First-principles data

Task: estimate the MACE-MPA-0 (machine-learned potential) result for a neutral H interstitial (H_i) in Ba2Bi3Ca4F2 in I4/mmm (pure-element reservoirs, 33-atom supercell).
Answer: defect formation energy -0.58 eV

Q: What does DFT-HSE06 give for Ga substituting for Cd in chalcopyrite CdGeAs2 in I-42d (1 in 8)?
A: The computed gap between filled and empty levels is 0.000 eV.